Compound; Symmetry; System; Method; Remark; Result
Ba8Cu5AuZn2; Fmm2; -; PET-OMAD-S (machine-learned potential); doubtful: it relaxed to a cell whose proportions differ from the given one's by over 8%; Debye temperature ΘD from the average sound velocity 135.3 K
TiRu2Pt2Al3; P4mm; (110) surface, 6.5 Å film; r2SCAN; -; N(E) within ~0.2 eV of EF 0.389 states/eV per atom
CoNi3Ge4; Pm; neutral Ni vacancy (site 1 of 3), 32-atom cell; PBEsol; -; N(E) within ~0.4 eV of EF 0.372 states/eV per atom
BaSrPdAg; F-43m; (110) slab, t_film = 10.8 Å; PBEsol; -; calculated VBM–CBM gap 0.00 eV